{"formula": "SiH4* → SiH3* + H* step on Co/Si-terminated CoSi(100) carrying 3.2 preadsorbed N,N'-dimethylacetamidinate (Me-amd) ligands per nm²", "case": "1.56 nm² cell, Me-amd: N,N'-dimethylacetamidinate", "xc": "harmonic transition-state theory on rev-vdW-DF2", "remark": "this method missed its lab check on clean surfaces' barriers; it may split as it lands; the layer has a lower arrangement that the search missed", "log10 of the forward rate coefficient in s⁻¹ at 200 °C": 10.3, "log10 of the forward rate coefficient in s⁻¹ at 300 °C": 10.8, "log10 of the forward rate coefficient in s⁻¹ at 400 °C": 11.2}
{"formula": "bare Ta(110)", "case": "F atom (in F3Si; bonded to Si) of reacted SiF4 (split into F3Si (on Ta) and F (on Ta)), coverage 0.81 per nm²", "xc": "r²SCAN+rVV10", "remark": "other products may be lower", "d(F–Si) [Å]": 1.58, "z coordinate relative to the highest non-hydrogen atom of the slab without adsorbate [Å]": 3.7}
{"formula": "BCl3 on the α-cristobalite SiO2(101) facet with 4.9 Cl atoms per nm²", "case": "coverage 0.61 per nm², intact", "xc": "rev-vdW-DF2//r²SCAN+rVV10", "remark": "not checked against measurements", "energy of adsorption, negative when adsorption is favorable [eV]": -0.26}
{"formula": "baddeleyite (zirconium dioxide)", "case": "(Sc_Zr–Ta_Zr) defect complex, charge +1, spin 1/2, about C1 symmetry, nucleus: Zr with 7 O at 2.06 to 2.23 Å, 2.2 Å from the atom with the most spin", "xc": "DD-PBE0 on HSE06 geometries", "remark": "the isotropic part is numerically unsure by about 3 MHz; the isotropic part lacks core polarization", "a_iso(⁹¹Zr) [MHz]": 9.78}